Computed values

r²SCAN gives Ba4HfO6 (space group R-3c) (temperature: 300, carriers: electrons, doping: 19) a best-to-worst-axis S²σ ratio at 300 K from AMSET, at the electron concentration that maximizes the best-axis S²σ of 1.1, a peak n-type ZT at 300 K with an assumed lattice thermal conductivity of 0.21, an electron deformation potential of 0.4 eV, an ε_∞ (AMSET input) of 4.0, a static dielectric constant ε_s (AMSET input) of 24.7 and an effective polar optical phonon energy ħω_po of 51 meV.
r²SCAN predicts that inverse spinel Zn2SnO4 (space group Imma) (temperature: 300, carriers: electrons, doping: 19) has a best-to-worst-axis S²σ ratio at 300 K from AMSET, at the electron concentration that maximizes the best-axis S²σ of 1.1, a peak n-type ZT at 300 K with an assumed lattice thermal conductivity of 0.09, an electron deformation potential of 5.8 eV, an ε_∞ (AMSET input) of 4.1, a static dielectric constant ε_s (AMSET input) of 10.9 and an effective polar optical phonon energy ħω_po of 64 meV.